Calculated properties

MnS6Te2 (space group C2/m), two-dimensional (2D) nanosheet, number of layers: 2 by LDA -> largest on-site spin moment 2.705 μ_B
AlNiO4Sc (space group Imma) by PBEsol+SOC (remark: not the ground state) -> largest on-site spin moment 1.522 μ_B, maximum on-site orbital magnetic moment (absolute value) 0.140 μ_B
CaCu2F8Sr (space group I-4) by LDA+U -> largest on-site spin moment 0.755 μ_B
Ni2GeO4 (space group Fd-3m) by PBEsol+U -> largest on-site spin moment 1.726 μ_B; vs experiment: ordered moment = 2.2 μB (cubic, for Ni, 4.2 K)